DFT results

amorphous InGaZnO4 generated with a cooling rate of 3 K/ps, O atom (bonded to 1 In, 1 Ga and 2 Zn; 3.69 Å from the defect) at an O vacancy holding one H (charge +1; as H on metal; the missing O was bonded to 1 In, 1 Ga and 1 Zn; nearest metals In at 1.7 Å, Ga at 2.1 Å, Zn at 2.2 Å, Zn at 2.8 Å and Ga at 3.0 Å) by r²SCAN (remark: such values missed their lab check; a learned potential made the glass; the sign means little, as η is near 1) => oxygen-17 quadrupolar coupling C_Q -1.72 MHz, η (EFG) 0.98